| crystal | functional | remark | result |
|---|---|---|---|
| hexagonal Zn (10-10) deposited on orthorhombic Zr2Se (100) | r²SCAN+rVV10 | - | interface separation energy 1.65 J m⁻²; shortest distance across the interface 2.66 Å; work function difference (film minus the substrate) 0.402 eV |
| hexagonal CdSe (10-10) deposited on monoclinic ZnAs2 (100) | r²SCAN+rVV10 | - | interface separation energy 0.389 J m⁻²; shortest distance across the interface 2.55 Å; interfacial dipole shift 0.367 eV |
| face-centered cubic Au (100) deposited on cubic CsPbCl3 (100) | r²SCAN+rVV10 | this method failed a lab check: work of separation | interface separation energy 0.587 J m⁻² |
| cubic RuAl (110) deposited on cubic ZnS (110) | r²SCAN+rVV10 | this method failed a lab check: work of separation | interface separation energy 2.02 J m⁻² |
| hexagonal BN (0001) deposited on orthorhombic GeS (100) | r²SCAN+rVV10 | - | interface separation energy 0.353 J m⁻²; shortest distance across the interface 3.36 Å; interfacial dipole shift -0.279 eV |
| B1 MgO (100) deposited on trigonal MgBe2N2 (0001), coincidence cell 2 | r²SCAN+rVV10 | - | interface separation energy 0.584 J m⁻²; shortest distance across the interface 1.79 Å; interfacial dipole shift -1.41 eV |
| tetragonal WB (001) deposited on tetragonal Mo2N (001) | r²SCAN+rVV10 | - | interface separation energy 4.66 J m⁻²; shortest distance across the interface 2.31 Å; work function difference (film minus the substrate) 0.927 eV |
| delafossite PtCoO2 (0001) deposited on hexagonal Hf5Al3N (0001) | r²SCAN+rVV10 | - | interface separation energy 6.58 J m⁻²; shortest distance across the interface 2.34 Å; work function difference (film minus the substrate) 1.20 eV |
| Co2Si-type Ni2Ge (001) deposited on hexagonal AlN (10-10) | r²SCAN+rVV10 | this method failed a lab check: work of separation | interface separation energy 2.56 J m⁻² |
| α-CaF2 (110) deposited on tetragonal HgCdTe2 (100) [zincblende (110)] | r²SCAN+rVV10 | - | interface separation energy 0.251 J m⁻²; shortest distance across the interface 2.27 Å; interfacial dipole shift -1.14 eV |
| hexagonal AlN (10-10) deposited on tetragonal Ca2ZnN2 (110) | r²SCAN+rVV10 | - | interface separation energy 1.38 J m⁻²; shortest distance across the interface 2.10 Å; interfacial dipole shift 2.06 eV |
| cubic LiBr (110) deposited on hexagonal CaP (10-10), coincidence cell 2 | r²SCAN+rVV10 | - | interface separation energy 1.03 J m⁻²; shortest distance across the interface 2.48 Å; interfacial dipole shift 1.24 eV |
| cubic NaF (100) deposited on HfO2 (010) (Pbca) | r²SCAN+rVV10 | - | interface separation energy 0.826 J m⁻²; shortest distance across the interface 2.06 Å; interfacial dipole shift -2.83 eV |
| cubic KCl (100) deposited on tetragonal Cs2HgO2 (001), coincidence cell 2 | r²SCAN+rVV10 | - | interface separation energy 0.179 J m⁻²; shortest distance across the interface 2.67 Å; interfacial dipole shift 0.655 eV |
| Cr(110) on N-ended TaN(11−21) (ε-TaN structure) | r²SCAN+rVV10 | - | work of interfacial separation per unit area 3.66 J m⁻²; W_adh (upper limit 2 × metal surface energy) 3.66 J m⁻²; wetting angle θ 80.4 deg; equilibrium interface separation d_eq 0.920 Å |
| cubic Ir (111) deposited on hexagonal InN (0001)A | r²SCAN+rVV10 | this method failed a lab check: work of separation | interface separation energy 3.35 J m⁻² |